compound	symmetry	functional	calculated bandgap [eV]
C₅H₆CdCl₃N₃O₂	C2/c	r2SCAN+rVV10	2.55
BaSrFe4O8	P-31m	hybrid DFT (HSE06)	4.74
GaInS₂	I4/mcm	hybrid DFT (HSE06)	0.00
C₂₈H₃₄N₄	P1̄	hybrid DFT (HSE06)	3.51
Cs₂Te₃	Cmc2₁	hybrid DFT (HSE06)	1.16
Li₄P₂PdS₈	P1̄	hybrid DFT (HSE06)	2.73
K₂MgPuS₄	P2/m	hybrid DFT (HSE06)	1.66
Al₂GaPdSc₄	R3̄m	DFT (r2SCAN)	0.00